DFT results

- Ge2SiC [Pmn21], (100) surface, 7.7 Å film: LDA (remark: doubtful: it includes the strain energy of another functional's geometry) surface formation energy 1.59 J m⁻²
- intermetallic Sc2Al (10-10) [P6_3/mmc], 4.2 Å thick film: r²SCAN near-Fermi-level density of states (DOS, window half-width ≈ 0.2 eV) 1.139 states/eV per atom
- nickel telluride (NiTe), (10-10)-oriented film, thickness ≈ 10 Å, S substituted for the outermost Te: PBE work function 5.17 eV
- intermetallic Au3Ag2 (001) [Immm], 7.2 Å thick film: PBEsol avg. NN distance rNN 2.806 Å, film thickness t from the outermost nuclear positions 5.607 Å, minimum nearest-neighbour distance 2.804 Å
- Cd6S5Se [P1]: LDA electron effective mass m* 0.09 m_0
- rock-salt PbSe [Fm-3m]: AM05+SOC (remark: doubtful: it includes the strain energy of another functional's geometry) ΔEf -0.48 eV atom⁻¹; vs experiment: formation enthalpy -100 kJ/mol (clausthalite, 298.15 K)
- fluorite-type Al2Cu (111), 13.2 Å thick film: WC (remark: doubtful: it includes the strain energy of another functional's geometry) surface formation energy 1.39 J m⁻²
- magnesium sulfide (MgS), (001)-oriented film, thickness ≈ 10 Å, Zn substituted for the outermost Mg: r²SCAN electron affinity χ 5.15 eV
- Ge1 O8 Si2 Sn1 [Cmm2], neutral Si vacancy defect (site 1 of 2), simulation box of 24 atoms: PBEsol (remark: doubtful: the moment doesn't fit the electron count, so bands are partly filled on this k-mesh) total magnetization of the cell 2.294 μB, maximum site-projected spin moment 0.532 μB
- hexagonal ReB2: LDA near-Fermi-level density of states (DOS, window half-width ≈ 0.4 eV) 0.221 states/eV per atom
- In2GaP3 [I-4m2], (100) surface, 4.0 Å film: PBE (remark: doubtful: it includes the strain energy of another functional's geometry) surface formation energy 0.51 J m⁻²
- willemite-II Si3N4, substitutional C impurity at the N site, doped with 6.25% carbon: LDA computed largest energy gap near the Fermi level 2.430 eV, computed gap between the highest occupied and lowest unoccupied levels 0.631 eV; vs experiment: undoped Si3N4 (amorphous): band gap 5.0 eV (298 K)